Simulation summary

clean W(100) surface, one impact of a neutral 25 eV He atom, θ = 0°, trajectory passing 1.86 Å from one outermost W and 1.99 Å from a second outermost W, substrate at 0 K
functional: RPBE molecular dynamics
remark: not checked against measurements; the slab relaxed to another structure in this functional; one trajectory, not a mean
greatest recoil energy of any of the slab's atoms: 1.98 eV